Task: estimate the PBEsol result for the band of the O-H stretch of OH bonded to Ga (one mode per cell) at the reacting site after the step O-H* + AlMe3 → O-AlMe2* + CH4 on amorphous InGaZnO4 with 6.9 OH per nm² (1.2 nm² cell) (remark: not checked against measurements; one small patch, and a learned potential made the glass; the product may have lower forms; rough, from few k-points).
Answer: in-plane IR intensity per cell (x + y) 47 km/mol